{"compound": "V₂W₂ScHf", "space_group": "Imm2", "method": "optB88-vdW", "formation enthalpy [eV per atom]": 0.0}
{"compound": "A-gadolinium sesquioxide(0001) surface", "system": "11.5 Å film", "method": "GGA-PBEsol", "remark": "doubtful: it includes the strain energy of another functional's geometry", "surface energy σ [J m-2]": 0.8}
{"compound": "Pt3Te2Se4", "system": "sheet", "method": "HSE", "theoretical VBM–CBM gap [eV]": 1.6}
{"compound": "CdPbBr₄", "space_group": "P2/m", "system": "atomically thin sheet, 1 layer", "method": "rev-vdW-DF2", "formation enthalpy [eV per atom]": -1.0}
{"compound": "B2 HfRu", "space_group": "Pm-3m", "system": "(110) surface, 6.8 Å film", "method": "GGA-PBE", "near-Fermi-level density of states (DOS, window half-width ≈ 0.2 eV) [states/eV per atom]": 0.620}
{"compound": "SiH", "space_group": "P3̄m1", "system": "atomically thin sheet, 1 layer", "method": "r2SCAN+D3(BJ)", "ionization energy [eV]": 5.3}
{"compound": "PtKCsCl₃Br₃(112̄0) surface", "space_group": "R3m", "system": "3.7 Å film", "method": "HSEsol", "theoretical VBM–CBM gap [eV]": 3.2}
{"compound": "HfTaTe4", "space_group": "P2/m", "method": "r2SCAN+D3(BJ)", "near-Fermi-level density of states (DOS, window half-width ≈ 0.4 eV) [states/eV per atom]": 0.448}